Compound, Space group, System, Method, Distance from tin to the furthest atom in its first coordination sphere [angstrom], out-of-plane strain normal to (001) [%]
SnSi4C5, Imm2, +0.5% biaxial strain in the (001) plane, GGA-PBEsol, 2.156, -0.379